Calculated properties

H at the Cu/TaN coincidence phase boundary, (111) plane of Cu against the N-terminated (0001) plane of WC-type TaN, minimum-energy site, areal solute density 1/0.66 nm⁻², commensurate 4:3 surface cells, θ = 30°, ε(TaN) = -0.6%, -0.6% / DFT-r2SCAN (remark: an idealized interface, with no sites tried inside the TaN) / smallest H-N spacing around the H solute 1.02 Å / H solute charge from Bader analysis 0.36 e / Voronoi atomic volume of segregated H 9.9 Å^3